DFT results

compound	symmetry	case	functional	result
IrMnZn₂	I4/mmm	-	r²SCAN	interband contribution to ε_2 at 0.5 eV 18; interband contribution to ε_2 at 0.75 eV 13; interband contribution to ε_2 at 1 eV 12; interband contribution to ε_2 at 1.25 eV 13; interband contribution to ε_2 at 1.5 eV 12; interband contribution to ε_2 at 2 eV 18
Ba₃Pt₄Zn₇	C2/m	-	r²SCAN	interband contribution to ε_2 at 0.5 eV 64; interband contribution to ε_2 at 0.75 eV 45; interband contribution to ε_2 at 1 eV 35; interband contribution to ε_2 at 1.25 eV 24; interband contribution to ε_2 at 1.5 eV 20; interband contribution to ε_2 at 2 eV 16
CIr₂La₆	P2₁/c	193Ir Mössbauer spectrum	r²SCAN	Ir Mössbauer isomer shift with respect to iridium metal 2.74 mm/s
TiRhIrAl	F-43m	-	r²SCAN	intraband plasma frequency 3.24 eV; Fermi velocity v_F (rms) 3.43 ×10⁵ m/s; λ × ρ_0 16.6 ×10⁻¹⁶ Ω m²; degree of transport spin polarisation 53 %